Calculated properties

## reconstructed m-HfO2(001) (initially bare) with 2.8 per nm² of O→2 F substitutions, recoil ejection of HfF from the surface, kick along the outward normal to the group HfF as a whole with ligands that it shared with its neighbours, which has 4 Hf-O, 1 Hf-F and 1 F-Hf bonds to the surface and whose Hf lies 1.21 Å below the highest atom, 1.06 nm² cell at 0 K, one trajectory after a recoil of 21.16 eV, the departing fragment being the kicked atoms with any ligands that hung on them, less any that have broken away
r2SCAN molecular dynamics results
rise of the departing fragment at 13.07 fs: 0.58 angstrom
rise of the departing fragment at 23.72 fs: 1.02 angstrom
rise of the departing fragment at 37.65 fs: 1.55 angstrom
rise of the departing fragment at 52.64 fs: 2.05 angstrom
rise of the departing fragment at 69.54 fs: 2.54 angstrom
rise of the departing fragment at 90.71 fs: 3.04 angstrom